Within HSE06, a (101) slab of Hf4CuZn (P4/mcc) (7.9 Å film) (remark: doubtful: it includes the strain energy of another functional's geometry) is found to have a surface energy of 1.8 J/m2.
Within LDA, the (11-20) surface of Zr2N2Te (P63/mmc) (5.5 Å film) (remark: doubtful: it includes the strain energy of another functional's geometry) is found to have a surface energy of 1.5 J/m2.
A (10-10) slab of SrZn2 (P63/mmc) (5.0 Å film) was studied in SOGGA (remark: doubtful: it includes the strain energy of another functional's geometry), where its surface energy equals 0.6 J/m2.
Within HISS, a (001) slab of VW5Mo6 (Immm) (13.3 Å film) (remark: doubtful: it includes the strain energy of another functional's geometry) is found to have a surface energy of 3.8 J/m2.
Within SG4, a (100) slab of AuAg5Zn6 (C2/m) (6.8 Å film) (remark: doubtful: it includes the strain energy of another functional's geometry) is found to have a surface energy of 1.1 J/m2.
Within HSE06, a (100) slab of Zr4ZnIn (C2/m) (14.6 Å film) (remark: doubtful: it includes the strain energy of another functional's geometry) is found to have a surface energy of 2.3 J/m2.
Within MACE-MPA-0 (machine-learned potential), the (100) surface of NbTe4 (P4/mcc) (19.5 Å film) is found to have a surface energy of 0.1 J/m2.
The (110) surface of MoAl (Fd-3m) (6.5 Å film) was studied in LDA (remark: doubtful: it includes the strain energy of another functional's geometry), where its surface energy equals 2.5 J/m2.
Within SG4, the (0001) surface of Ti4Al3 (P63/m) (9.0 Å film) (remark: doubtful: it includes the strain energy of another functional's geometry) is found to have a surface energy of 2.0 J/m2.
A (101) slab of HfTa4Nb5 (P4/mmm) (6.4 Å film) was studied in GGA-PBEsol, where its surface energy equals 2.6 J/m2.
Within HSE06, a (100) slab of IrAu2Zn5 (I4/mmm) (8.0 Å film) (remark: doubtful: it includes the strain energy of another functional's geometry) is found to have a surface energy of 1.1 J/m2.
Within SG4, a (110) slab of AuGa (Pnma) (9.3 Å film) (remark: doubtful: it includes the strain energy of another functional's geometry) is found to have a surface energy of 1.0 J/m2.
A (001) slab of MoIrAl (Imma) (11.2 Å film) was studied in GGA-PBEsol, where its surface energy equals 2.2 J/m2.
The (100) surface of Au5Ag4 (I4/mmm) (17.3 Å film) was studied in PET-OMat-S (machine-learned potential), where its surface energy equals 0.9 J/m2.
Within AM05, a (101) slab of W2Co (I4/mcm) (7.4 Å film) (remark: doubtful: it includes the strain energy of another functional's geometry) is found to have a surface energy of 4.0 J/m2.
A (001) slab of Ca3InN3 (Cmcm) (10.0 Å film) was studied in GGA-PBEsol, where its surface energy equals 0.6 J/m2.
The (001) surface of OsSbTe (P21/c) (9.2 Å film) was studied in optB88-vdW (remark: doubtful: it includes the strain energy of another functional's geometry), where its surface energy equals 1.2 J/m2.
A (001) slab of TiTaB3 (Cmcm) (7.7 Å film) was studied in r2SCAN+SOC (remark: doubtful: it includes the strain energy of another functional's geometry), where its surface energy equals 3.9 J/m2.
Within vdW-DF-cx, a (111) slab of manganese diantimonide (Pa-3) (3.7 Å film) (remark: doubtful: it includes the strain energy of another functional's geometry) is found to have a surface energy of 0.7 J/m2.
A (010) slab of Sn5Se6 (C2/m) (6.1 Å film) was studied in r²SCAN, where its surface energy equals 0.6 J/m2.
The (110) surface of La2ScAg (P4mm) (10.0 Å film) was studied in r²SCAN, where its surface energy equals 0.8 J/m2.
Within GGA-PBEsol, a (110) slab of BiAsSe (Pnma) (8.7 Å film) is found to have a surface energy of 0.3 J/m2.
Within HSE06, a (001) slab of TaPt2 (Pnma) (4.3 Å film) (remark: doubtful: it includes the strain energy of another functional's geometry) is found to have a surface energy of 2.1 J/m2.
Within r²SCAN, a (100) slab of ordered CdS0.6Te0.4 (Imm2) (8.6 Å film) is found to have a surface energy of 0.3 J/m2.
The (110) surface of NiCuZnAl (F-43m) (4.1 Å film) was studied in LDA (remark: doubtful: it includes the strain energy of another functional's geometry), where its surface energy equals 2.0 J/m2.
The (100) surface of Co3Ni (I4/mmm) (5.2 Å film) was studied in HSE06 (remark: doubtful: it includes the strain energy of another functional's geometry), where its surface energy equals 1.8 J/m2.
A (10-11) slab of rubidium hafnium chloride (R-3) (11.6 Å film) was studied in PET-OMat-S (machine-learned potential), where its surface energy equals 0.0 J/m2.
A (110) slab of Pd5Ni (P4/mmm) (5.8 Å film) was studied in GGA-PBEsol, where its surface energy equals 2.0 J/m2.
Within SevenNet-l3i5 (machine-learned potential), the (101) surface of BaFe2Se4 (I4/m) (8.6 Å film) (remark: not the ground state) is found to have a surface energy of 0.3 J/m2.
Within HISS, a (100) slab of TaMoO4 (Cmmm) (13.9 Å film) (remark: doubtful: it includes the strain energy of another functional's geometry) is found to have a surface energy of 0.8 J/m2.
Within MS-PBEl, a (101) slab of WNi3Zn2 (P4/mmm) (12.9 Å film) (remark: doubtful: it includes the strain energy of another functional's geometry) is found to have a surface energy of 2.3 J/m2.
A (11-20) slab of RbAmO2F2 (R-3m) (4.2 Å film) was studied in HSE06 (remark: doubtful: it includes the strain energy of another functional's geometry), where its surface energy equals 0.2 J/m2.